Task: estimate the B3LYP-D4/C-PCM result for the second intermediate (Int2) in aqueous F⁻ cleavage of the Si-Si bond in the SiH(SiH3)2-SiH3 silicon cluster model (2 further explicit waters, etchant at 1 mol/L, associative path; at this point: with the bond broken and a new group on the center).
Answer: silicon–silicon separation along the bond to the leaving group 3.694 angstrom, internuclear separation R(Si–F) of the new bond 1.672 angstrom and angle θ between the newly formed bond and the bond to the leaving group (LG) 174 deg